Q: What does r2SCAN give for CaMgLaGa in F-43m?
A: The volume per atom is 27.8 Å³ per atom.